Computed values

r2SCAN ΔSCF on r2SCAN+rVV10 geometries run on Ge(100)-(2×1), with one OH and one H on each dimer, and every OH on the same side of the row, surface Ge atom (bonded to O and 2 Ge, and to F of the adsorbate; 1.5 Å below the adsorbate-free surface's top heavy atom) beside reacted F2 (split into 2 × F (on Ge)), coverage 0.78 per nm² (remark: a 3p hole stands in for the 3d one; other products may be lower) finished: core-level Ge 3d5/2 binding energy (from the vacuum level of the adsorbate-free surface, calibrated to one measured line) = 35.03 eV, core-level Ge 3d5/2 binding-energy shift (relative to the substrate's own line) = 1.18 eV, initial-state part of the Ge 3d5/2 shift (relative to the substrate's own line) = 0.59 eV, final-state (screening) part of the Ge 3d5/2 shift (relative to the substrate's own line) = 0.59 eV